crystal	symmetry	case	functional	remark	specific surface energy [J/m2]
Pd3Ge(010)	#62	d_slab = 7.8 Å	HSE06 hybrid DFT	doubtful: it includes the strain energy of another functional's geometry	1.50
Y5Bi4Se(100)	#87	d_slab = 4.8 Å	DFT (PBEsol)	-	0.85
MgPb3S2Se2(10-10)	#166	d_slab = 4.7 Å	r2SCAN+rVV10	doubtful: it includes the strain energy of another functional's geometry	0.36
TaV2Ge6	C222	(001) surface, 13.2 Å film	HSE06 hybrid DFT	doubtful: it includes the strain energy of another functional's geometry	1.25
Ir3Pt(100)	#139	d_slab = 3.8 Å	DFT (PBEsol)	-	2.96
Ca3Sc2HfAs6(010)	#12	d_slab = 17.7 Å	r2SCAN meta-GGA	-	0.82
Ca2PdAu	Fm-3m	(110) surface, 12.5 Å film	HISS+SOC	doubtful: it includes the strain energy of another functional's geometry	0.67
Sr2NbO4(100)	#139	d_slab = 6.0 Å	HSE06 hybrid DFT	doubtful: it includes the strain energy of another functional's geometry	0.97
Ti4CO(110)	#109	d_slab = 9.9 Å	SevenNet-0 (machine-learned potential)	-	1.83
Zn4SSe2Te(11-20)	#160	d_slab = 4.0 Å	r2SCAN meta-GGA	-	0.28
Mn3Sn(10-10)	#194	d_slab = 13.9 Å	HSE06 hybrid DFT	doubtful: it includes the strain energy of another functional's geometry	0.99
KNaLaNbO5(100)	#129	d_slab = 11.5 Å	r2SCAN+rVV10	-	1.08
LuSF	R-3m	(11-20) surface, 3.9 Å film	HSE06 hybrid DFT	-	0.48
TiHf2NbO8(100)	#65	d_slab = 10.1 Å	HSE06 hybrid DFT	doubtful: it includes the strain energy of another functional's geometry	1.20
CaCuSn	P4/nmm	(100) surface, 4.4 Å film	r2SCAN+D3(BJ)-ATM	-	0.97
Mn6Co5Ga(010)	#65	d_slab = 18.1 Å	PET-OMat-S (machine-learned potential)	-	2.33
CaMnNiP2	I-4m2	(100) surface, 7.5 Å film	MACE-MPA-0 (machine-learned potential)	-	1.35
LaGaAl3(100)	#107	d_slab = 8.5 Å	DFT-LDA	doubtful: it includes the strain energy of another functional's geometry	1.11
Nb3Ni5Sb5(100)	#5	d_slab = 9.2 Å	HSE06 hybrid DFT	doubtful: it includes the strain energy of another functional's geometry	1.73
Rh8Pd(100)	#139	d_slab = 8.0 Å	PET-OMat-S (machine-learned potential)	-	2.34
Nb5Ir4Rh(101)	#123	d_slab = 11.2 Å	r2SCAN meta-GGA	-	2.79
Sc5Rh6Ga(001)	#71	d_slab = 13.3 Å	MACE-MPA-0 (machine-learned potential)	-	1.61
La2Ni2AsP(11-20)	#187	d_slab = 6.1 Å	PET-OMat-S (machine-learned potential)	-	1.23
YAu4Zn3(10-10)	#166	d_slab = 3.8 Å	DFT (PBEsol)	-	1.19
LaIr2Al2(100)	#129	d_slab = 12.8 Å	DFT (PBEsol)	-	1.68
MnAlSi(001)	#129	d_slab = 11.4 Å	MS-B86bl	doubtful: it includes the strain energy of another functional's geometry	1.69
AgCu2Zn3	P4/mmm	(110) surface, 4.0 Å film	WC	-	1.61
SrMg3Cu(110)	#11	d_slab = 8.1 Å	DFT (PBEsol)	-	0.72
Fe2Co	P-3m1	(10-10) surface, 6.9 Å film	DFT (PBEsol)	-	3.03
Ca2BiS(11-20)	#166	d_slab = 6.0 Å	HSE06 hybrid DFT	doubtful: it includes the strain energy of another functional's geometry	0.70
Pd3Te2(010)	#72	d_slab = 5.5 Å	PET-OMat-S (machine-learned potential)	-	0.33
LaSc2Al2(100)	#127	d_slab = 12.8 Å	SevenNet-l3i5 (machine-learned potential)	-	1.14